First-principles data

[r²SCAN] ScZrN₂ [P4/mmm, no. 123]: ρ = 5.83 g/cm³, formation energy ΔE_cp relative to the most competing phases = -7 meV/atom, energy of cohesion = 6.93 eV atom⁻¹, DOS at E_F = 0.21 per eV per atom
[r2SCAN+rVV10] AlSb3O6 [P21]: ρ = 5.17 g/cm³, formation energy ΔE_cp relative to the most competing phases = 83 meV/atom, energy of cohesion = 4.77 eV atom⁻¹